Se5Ta2Te3W2 (P3m1, No. 156), +3% isotropic strain within the (0001) plane | rev-vdW-DF2 | unit-cell parameter a: 3.565 angstrom | cell length c: 26.34 angstrom | density: 8.637 g cm⁻³ | average nearest-neighbor distance: 2.649 angstrom | d_min(Se–first shell): 2.591 angstrom | distance from Se to its farthest first-shell neighbor: 2.635 angstrom